We ran r2SCAN molecular dynamics on one impact of a neutral 6.8 eV Xe atom on clean Pt(111) surface (incident at 30° from the normal, on a line that passes 2.00 Å from Pt at the top and 1.15 Å from Pt at the top, slab at 0 K, depths below the host's highest atom, negative above it) (remark: one trajectory, not a mean) and found that its gain in potential energy (at 1.3 fs) is -0.06 eV, its gain in potential energy (at 24 fs) is -0.11 eV, its gain in potential energy (at 44.4 fs) is -0.11 eV, its gain in potential energy (at 64.9 fs) is 0.16 eV, its gain in potential energy (at 86.4 fs) is 1.42 eV and its gain in potential energy (at 118.7 fs) is 3.64 eV.

We ran HSE on interstitial S inside the layer in free-standing monolayer WS2 (2H) under 4% biaxial tension (remark: a charge is only barely stable) and found that its most stable charge with Fermi level in mid gap is 0.00 e, its highest stable charge is 1 e and its lowest stable charge is 0.00 e.

We ran r2SCAN + Boltzmann transport with electron-phonon scattering on L12 ZrIr₃ (Pm3̄m, no. 221) (remark: this method missed its lab check on Hall coefficients for a constant mean free path) and found that its ordinary weak-field Hall coefficient at 295 K (negative if electron-like) is 3.76 ×10⁻¹⁰ m³/C and its phonon-limited Hall mobility at 295 K is 41 cm²/(V s).

We ran r2SCAN on r2SCAN+rVV10 geometries on a W atom (in F5W; bonded to 5 F, and to O of the surface) of reacted WF6 (split into F5W (on O) and F (on Si)) on amorphous SiO₂ surface at a coverage of 4.1 OH per nm² (coverage 0.69 per nm²) (remark: one small patch, and a learned potential made the glass; the surface is metastable, as it has a lower form; other products may be lower) and found that its Bader charge of W (ground state) is 3.38 e.

When Ce:ZrO₂ in the antipolar Pbca phase, 9.38 cation% Ce (stress-free, one quasi-random Zr29Ce3O64 cell) is calculated with HSE06 on r2SCAN+rVV10 geometries (remark: not checked against measurements), the highest filled level relative to the polar Pca21 phase's (aligned at the anions) is -0.11 eV and the lowest empty level relative to the polar Pca21 phase's (aligned at the anions) is 0.01 eV.

We ran rev-vdW-DF2 on an ordered monolayer of the phosphonic acid C10H6F17O3P (R-PO(OH)2 → RPO3H* + H*, R = 1H,1H,2H,2H-perfluorodecyl, H* on a surface anion) on pristine (111) face of Cu₂O (1.61 molecules per nm², 1 per cell) (remark: not checked against measurements; a non-stoichiometric surface may be more stable; protons moved, so the layer isn't quite the equation's product; includes a rearrangement of the surface) and found that its reaction energy per molecule (from the uncoated surface and the gas, negative if favourable) is -2.73 eV and its reaction energy per area (from the uncoated surface and the gas, negative if favourable) is -4.4 eV/nm².

When a surface N atom (bonded to 3 H and Si; donating an H bond to N, donating an H bond to Se; level with the adsorbate-free surface's top heavy atom) beside reacted H2Se (split into HSe (with no bond to the surface) and H (on N)) on NH₂/NH-terminated β-Si₃N₄(0001) with 6.0 NH₂ nm⁻² and 6.0 NH nm⁻² (coverage 0.67 per nm²) is calculated with r2SCAN ΔSCF on r2SCAN+rVV10 geometries (remark: its lab check passed, but had no case like this; other products may be lower), the core-level N 1s binding energy (from the vacuum level of the adsorbate-free surface, calibrated to one measured line) is 403.74 eV, the core-level N 1s binding-energy shift (relative to the substrate's own line) is 3.32 eV, the initial-state part of the N 1s shift (relative to the substrate's own line) is 2.52 eV and the final-state (screening) part of the N 1s shift (relative to the substrate's own line) is 0.80 eV.

When one adsorbed Rh atom at a B-type step (triangular microfacet) of Rh(111) with an alternating Rh–Mg step edge is calculated with r2SCAN+rVV10 (remark: this method missed its lab check on barriers; the adatom is metastable, as it's lower once it enters or rearranges the surface; the slab's magnetism may be an artefact; the added element's arrangement is assumed), the hopping barrier on the upper terrace is 0.221 eV, the hopping barrier along the step's foot is 0.691 eV, the barrier for descending the step by a hop, from its upper edge is 1.180 eV, the Ehrlich-Schwoebel barrier by a hop (descent saddle less terrace saddle) is 0.885 eV, the barrier for descending the step by exchange, from its upper edge is 0.365 eV and the Ehrlich-Schwoebel barrier by exchange (descent saddle less terrace saddle) is 0.070 eV.

When the gas-phase dissociation SeCl(NEtMe) → Se(NEtMe) + Cl is calculated with ωB97M-V//ωB97X-D3(BJ) (remark: not checked against measurements), the bond dissociation energy at 0 K is 2.56 eV.

When O–O bond cleavage (O₂* → 2 O*) on Ru(0001) at a Cp precoverage of 1.3 per nm² (1.59 nm² cell) is calculated with rev-vdW-DF2 (remark: this method missed its lab check on clean surfaces' barriers; any barrier to entering the layer is left out), the energy of the transition state relative to the gas-phase reactant is -2.37 eV.

When gaseous Pd(PF3)3 (name: tris(trifluorophosphine)palladium) is calculated with ωB97X-D3(BJ), the zero-point energy is 0.842 eV.

We ran r2SCAN+rVV10 on Sc/Nb co-doped tetragonal HfO₂ (P42/nmc) with 6.25% Sc and 6.25% Nb on the cation sites (stress-free, one quasi-random Hf28Sc2Nb2O64 cell) and found that its effective coordination number of O is 3.2 and its mean bond length of O is 2.118 Å.